First-principles data

unsupported 8-cation-layer (011) slab cleaved from ferroelectric o-ZrO2 (Pca21), c as the polar axis, uptake of 3 HCl per surface in a 38 Å² cell; r2SCAN+rVV10 (remark: not checked against measurements; includes the effect of the field from its faces' net charge; it may have no barrier to the lower form; only metastable); half the slab's total excess 2D stress along the 5.27 Å lattice vector (tensile positive) 0.68 N/m; excess in-plane normal force per unit width per face perpendicular to the 5.27 Å cell edge (positive in tension) -0.89 N/m; magnitude of the excess shear stress per face along the 5.27 Å cell edge 0.10 N/m